DFT results

When Zr at the (10-12)[1-210] symmetric tilt grain boundary in hcp Ru (one solute atom per 0.69 nm²) is calculated with r2SCAN (remark: not checked against measurements), the ΔE_seg,FS from substitutional bulk Ru, minimum-energy site on either fracture surface, negative if bound is -1.60 eV.